Task: estimate the transition-state theory on ωB97M-V//r2SCAN+rVV10 result for the etch step (*Ge)(*GeH)(*Si)SiF + HF(g) → (*Ge)(*Si)SiF2 + *GeH2 (HF breaking the Si-Ge dimer bond) on Si0.5Ge0.5(100)-(2×1), with one H on each dimer atom (one Si at the site coordinated before the step to F at 1.61 Å, Si at 2.36 Å and Ge at 2.39 and 2.45 Å, 1.22 nm² simulation cell) (remark: r2SCAN+rVV10 missed its lab check on barriers; one random arrangement of the alloy).
Answer: log10 of the rate of crossing the barrier in s⁻¹ (from the gas at 1 Torr, per free site, 25 °C) -15.7, log10 of the rate of crossing the barrier in s⁻¹ (from the gas at 1 Torr, per free site, 250 °C) -7.6, log10 of the rate of crossing the barrier in s⁻¹ (from the gas at 1 Torr, per free site, 600 °C) -3.2, log10 of the rate constant of crossing the barrier in s⁻¹ (from the adsorbed state, 25 °C) -11.9, log10 of the rate constant of crossing the barrier in s⁻¹ (from the adsorbed state, 250 °C) -1.4 and log10 of the rate constant of crossing the barrier in s⁻¹ (from the adsorbed state, 600 °C) 4.1

Task: estimate the transition-state theory on r2SCAN+rVV10 result for the etch step (*Si)2(*SiH)SiH + HBr(g) → (*Si)2(*SiH)SiBr + H2(g) (HBr replacing H) on Si(100)(2×1)-H, one H atop each dimer atom (in-plane supercell area: 1.18 nm2) (remark: this method missed its lab check on barriers).
Answer: log10 of the rate of crossing the barrier in s⁻¹ (from the gas at 1 Torr, per free site, 25 °C) -13.2, log10 of the rate of crossing the barrier in s⁻¹ (from the gas at 1 Torr, per free site, 250 °C) -6.2, log10 of the rate of crossing the barrier in s⁻¹ (from the gas at 1 Torr, per free site, 600 °C) -2.4, log10 of the rate constant of crossing the barrier in s⁻¹ (from the adsorbed state, 25 °C) -6.2 and log10 of the rate constant of crossing the barrier in s⁻¹ (from the adsorbed state, 250 °C) 1.7